| compound | space group | case | functional | remark | result | experiment |
|---|---|---|---|---|---|---|
| SnTaAsO6 | P312 | - | SOGGA | - | volume 11.8 Å³/atom | - |
| ordered MoS0.5Te1.5 | P-3m1 | (0001) plane strained biaxially by -3% | BEEF-vdW | - | energy relative to the unstrained cell 23.78 meV/atom; mean in-plane stress, positive in tension -5.249 GPa | - |
| TiSnO4 | I-4m2 | - | optB88-vdW | - | volume 13.3 Å³/atom | - |
| 1T-stannic sulfide | - | 1.5 GPa | rev-vdW-DF2 | - | volume 22.0 Å³/atom | - |
| Mn5FeAl3 | Fmm2 | - | r2SCAN | doubtful: a missing or small moment may come from starting with too little spin, or none | formation energy 0.03 eV/atom | - |
| Cd2Ge2AsP3 | C2 | - | LDA | - | volume 22.2 Å³/atom | - |
| Sb4AlNAs4 | I-4 | -0.5% strain applied along the [110] axis | r2SCAN | - | density of states within about 0.2 eV of the Fermi level 0.073 states/eV per atom; energy relative to the unstrained cell 0.078 meV/atom; uniaxial stress, positive in tension -0.192 GPa | - |
| Cu2HgSnSTe3 | Cm | - | optB88-vdW | - | density of states within about 0.2 eV of the Fermi level 0.089 states/eV per atom | - |
| Ge2Bi2S5 | R3m | - | HSE06 | - | calculated band gap 0.16 eV | - |
| B7NAs6 | R3 | - | LDA | - | volume 11.9 Å³/atom | - |
| Na2ZnSnSeS3 | Cm | - | r2SCAN | - | highest zone-centre vibration of the computed cell 336.4 cm⁻¹; energy of mixing from Na2ZnSnS4 and Na2ZnSnSe4 in the I-42m structure 2.398 meV/atom | - |
| CaBi2ZrO6 | R3 | 3 GPa | r²SCAN+D3(BJ) | - | calculated smallest direct gap 3.664 eV | - |
| GaAl4N5 | R3m | at 2 GPa | r2SCAN | - | change in volume -0.935 % | - |
| ZrRu3O8 | Immm | using the TiRu3O8 cell parameters | vdW-DF | - | density of states within about 0.4 eV of the Fermi level 0.603 states/eV per atom | - |
| MoZnAl2 | I-4m2 | - | PBEsol | without LO-TO splitting | highest zone-center phonon 363 cm-1 | - |
| titanium(IV) telluride | P63mc | - | v2-sregTM | - | density of states within about 0.2 eV of the Fermi level 0.472 states/eV per atom | - |
| Al4BP5 | R3m | - | HSE06 | - | volume 18.8 Å³/atom | - |
| CoAu2CuSn2 | Immm | - | HSE06 | not the ground state | magnetic moment 0.32 μB/atom | - |
| Cd3Hg2SeTe4 | I-4m2 | - | Stillinger-Weber (force field) | - | elastic constant C44 21.85 GPa; Poisson's ratio (Hill average) 0.317; longitudinal speed of sound in a polycrystal 3.191 km/s; transverse speed of sound in a polycrystal 1.651 km/s; elastic Debye temperature 172.1 K | - |
| barium zirconium oxide | I4/mcm | +4.5% [110]/[001] shear strain | AM05 | - | mean electronic relative permittivity 4.922; long-wavelength refractive index (mean over directions) 2.219 | unstrained BaZrO3 (Pm-3m): electronic permittivity = 4 |
| TiSnTaSe6 | P3m1 | (10-10) plane strained biaxially by +2% | BEEF-vdW | - | volume 26.7 Å³/atom | - |
| TiCuAl4 | Cmmm | - | SevenNet-l3i5 (machine-learned potential) | - | shear modulus (Hill average) 37.64 GPa; Young's modulus (Hill average) 98.45 GPa; Poisson's ratio (Hill average) 0.308; longitudinal speed of sound in a polycrystal 6.340 km/s; transverse speed of sound in a polycrystal 3.341 km/s; elastic Debye temperature 424.3 K | - |
| Ru3Pt2Ni | P4/mmm | -0.75% biaxial strain in the (100) plane | optB86b-vdW | - | density of states within about 0.2 eV of the Fermi level 1.315 states/eV per atom; energy relative to the unstrained cell 2.602 meV/atom; mean in-plane stress, positive in tension -3.847 GPa | - |
| Ba2H2O2ClBr | P3m1 | using the Sr2H2O2ClBr cell parameters | HSE06 | without LO-TO splitting | highest zone-center phonon 3846 cm-1 | - |